GaAgS2 (#166), (10-17) slab / r2SCAN (remark: perhaps lowered by a distortion) / γ_surf 0.24 J m⁻²
Fe5Nb2Zr (#160), (10-10) slab / r2SCAN / γ_surf 2.54 J m⁻²